An O atom (bonded to 1 In, 1 Ga and 2 Zn; 2.94 Å from the defect) at an O vacancy (charge 0; the missing O was bonded to 1 In, 1 Ga and 2 Zn; nearest metals Ga at 1.5 Å, In at 1.9 Å, Zn at 2.4 Å, Zn at 2.5 Å and Zn at 3.6 Å) in low-density a-InGaZnO4 model with ρ = 5.24 g·cm⁻³ was studied in HSE06 on r2SCAN geometries (remark: such values missed their lab check; a learned potential made the glass), where its ¹⁷O C_Q equals 3.33 MHz.